| compound | symmetry | case | method | remark | result | lab value |
|---|---|---|---|---|---|---|
| B20 CoSi | - | - | DFT-PBE | - | lattice constant a 4.441 Å; theoretical density 6.599 g cm⁻³; average nearest-neighbor distance ⟨d_NN⟩ 2.323 Å | a = 4.447 Å (FeSi type (B20), X-ray diffraction), density 6.5 g/cm³ (B20) |
| TiMoCN | P3m1 | +1% uniaxial strain along [0001] | DFT-PBE | - | lattice constant a 2.938 Å; c-axis length 5.541 Å; theoretical density 6.806 g cm⁻³; average nearest-neighbor distance ⟨d_NN⟩ 2.157 Å; minimum first-shell distance around Mo 2.173 Å; maximum first-shell bond length around molybdenum 2.245 Å | - |
| Co1 Fe4 Mn3 | C2/m, #12 | uniaxial strain ε = +2% along [100] | DFT-PBEsol | doubtful | lattice constant a 8.027 Å; unit cell dimension b 5.481 Å; c-axis length 5.638 Å; theoretical density 8.482 g cm⁻³; average nearest-neighbor distance ⟨d_NN⟩ 2.416 Å; minimum first-shell distance around Fe 2.416 Å | - |
| C3 Hf1 Ta2 | C2/m, #12 | uniaxial strain ε = +3% along [010] | DFT-PBE | - | lattice constant a 5.509 Å; unit cell dimension b 9.887 Å; c-axis length 5.521 Å; theoretical density 13.53 g cm⁻³; average nearest-neighbor distance ⟨d_NN⟩ 2.246 Å; minimum first-shell distance around Hf 2.278 Å | - |
| Hf1 O8 Ti2 Zr1 | Cm, #8 | - | DFT (r2SCAN) | - | lattice constant a 12.70 Å; unit cell dimension b 3.870 Å; c-axis length 6.778 Å; theoretical density 5.144 g cm⁻³; average nearest-neighbor distance ⟨d_NN⟩ 1.908 Å; interaxial angle β in the conventional cell 107.0 degrees | - |
| ReSSe | P-1 | +2% biaxial strain in the (001) plane | PBE+D3(BJ) | - | lattice constant a 6.592 Å; unit cell dimension b 6.695 Å; c-axis length 6.847 Å; theoretical density 8.506 g cm⁻³; average nearest-neighbor distance ⟨d_NN⟩ 2.422 Å; minimum first-shell distance around Se 2.472 Å | - |
| Ni1 Pd1 Si2 | Pmc2_1, #26 | uniaxial strain ε = +2% along [001] | DFT-PBEsol | - | lattice constant a 3.322 Å; unit cell dimension b 5.844 Å; c-axis length 5.453 Å; theoretical density 6.941 g cm⁻³; average nearest-neighbor distance ⟨d_NN⟩ 2.330 Å; minimum first-shell distance around Pd 2.405 Å | - |
| Na1 Nd1 S2 | R-3m, #166 | -1% biaxial strain parallel to (0001) | DFT-PBE | - | lattice constant a 4.089 Å; c-axis length 20.05 Å; theoretical density 3.970 g cm⁻³; average nearest-neighbor distance ⟨d_NN⟩ 2.856 Å; minimum first-shell distance around Nd 2.818 Å; maximum first-shell bond length around neodymium 2.818 Å | unstrained Na1 Nd1 S2 (α-NaFeO2 type, R-3m): a = 4.1, c = 19.9 Å (X-ray diffraction) |
| Cd1 O4 Sn3 | P4mm, #99 | - | PBE+D3(BJ) | - | lattice constant a 3.916 Å; c-axis length 9.197 Å; theoretical density 6.271 g cm⁻³; average nearest-neighbor distance ⟨d_NN⟩ 2.230 Å | - |
| Hf1 O8 Ti3 | Cm, #8 | - | DFT-PBEsol | - | lattice constant a 12.46 Å; unit cell dimension b 3.810 Å; c-axis length 6.644 Å; theoretical density 4.959 g cm⁻³; average nearest-neighbor distance ⟨d_NN⟩ 1.880 Å; interaxial angle β in the conventional cell 107.1 degrees | - |
| In8SeS7 | P3m1 | at 0.5 GPa | PBE+D3(BJ) | - | lattice constant a 3.874 Å; c-axis length 32.10 Å; theoretical density 4.862 g cm⁻³; average nearest-neighbor distance ⟨d_NN⟩ 2.539 Å; average distance from the In site to its 4 nearest neighbors 2.598 Å | - |
| Cr1 Li1 Na1 O3 | P1, #1 | - | PBE+U | - | lattice constant a 5.107 Å; unit cell dimension b 5.166 Å; c-axis length 5.416 Å | - |
| Al1 Fe3 Ni3 Sb1 | Amm2, #38 | -0.75% biaxial strain parallel to (001) | DFT-PBEsol | - | lattice constant a 4.089 Å; unit cell dimension b 5.083 Å; c-axis length 9.156 Å; theoretical density 8.592 g cm⁻³; average nearest-neighbor distance ⟨d_NN⟩ 2.459 Å; minimum first-shell distance around Al 2.514 Å | - |
| Mo1 Nb3 S8 | Pmm2, #25 | - | rev-vdW-DF2 | - | lattice constant a 3.289 Å; unit cell dimension b 12.15 Å; c-axis length 5.703 Å; theoretical density 4.599 g cm⁻³; average nearest-neighbor distance ⟨d_NN⟩ 2.451 Å; minimum first-shell distance around Nb 2.459 Å | - |
| Co1 Fe1 Ni2 | Pmmm, #47 | -3% biaxial strain parallel to (001) | DFT-PBEsol | - | lattice constant a 2.367 Å; unit cell dimension b 3.443 Å; c-axis length 4.993 Å; theoretical density 9.472 g cm⁻³; average nearest-neighbor distance ⟨d_NN⟩ 2.367 Å; minimum first-shell distance around Ni 2.367 Å | - |
| Fe1 Mn2 Ni12 Pt1 | Pmmm, #47 | -2% biaxial strain parallel to (010) | DFT-PBEsol | - | lattice constant a 3.446 Å; unit cell dimension b 7.227 Å; c-axis length 6.941 Å; theoretical density 10.23 g cm⁻³; average nearest-neighbor distance ⟨d_NN⟩ 2.438 Å; minimum first-shell distance around Fe 2.437 Å | - |
| B2 Mn1 Tm1 | Pnma, #62 | - | DFT-PBE | - | lattice constant a 5.313 Å; unit cell dimension b 3.864 Å; c-axis length 9.664 Å | - |
| Ge2 O6 Ti1 | C2, #5 | -1% biaxial strain parallel to (010) | DFT-PBE | - | lattice constant a 9.567 Å; unit cell dimension b 5.126 Å; c-axis length 5.817 Å; theoretical density 3.367 g cm⁻³; average nearest-neighbor distance ⟨d_NN⟩ 1.766 Å; minimum first-shell distance around Ge 1.752 Å | - |
| La2CoCuSb4 | P-4m2 | +1.5% biaxial strain in the (001) plane | DFT-PBEsol | - | lattice constant a 4.451 Å; c-axis length 9.754 Å; theoretical density 7.626 g cm⁻³; average nearest-neighbor distance ⟨d_NN⟩ 2.885 Å; minimum first-shell distance around La 3.227 Å; maximum first-shell bond length around lanthanum 3.647 Å | - |
| Cu3 Li1 Ni3 Sn1 | Amm2, #38 | -1.6% biaxial strain parallel to (100) | DFT (r2SCAN) | - | lattice constant a 4.235 Å; unit cell dimension b 5.104 Å; c-axis length 8.898 Å; theoretical density 8.503 g cm⁻³; average nearest-neighbor distance ⟨d_NN⟩ 2.490 Å; minimum first-shell distance around Cu 2.465 Å | - |
| Ga6 Ge6 Ni1 Tb4 | Im-3m, #229 | - | DFT-PBE | - | lattice constant a 8.677 Å | - |
| Ge1 Ni2 Pt2 Si3 | Pm, #6 | uniaxial strain ε = -0.8% along [010] | DFT-PBE | - | lattice constant a 5.460 Å; unit cell dimension b 3.513 Å; c-axis length 5.946 Å; theoretical density 9.675 g cm⁻³; average nearest-neighbor distance ⟨d_NN⟩ 2.379 Å; minimum first-shell distance around Si 2.355 Å | - |
| Ge1 O4 Si1 | C222_1, #20 | - | DFT-PBE | - | lattice constant a 7.164 Å; unit cell dimension b 7.171 Å; c-axis length 7.111 Å; theoretical density 2.995 g cm⁻³ | - |
| Ru2 Ta1 Ti1 | P4/mmm, #123 | under 8 GPa pressure | DFT-PBEsol | - | lattice constant a 3.042 Å; c-axis length 6.192 Å; theoretical density 12.49 g cm⁻³; average nearest-neighbor distance ⟨d_NN⟩ 2.632 Å; minimum first-shell distance around Ru 2.613 Å; maximum first-shell bond length around ruthenium 3.225 Å | - |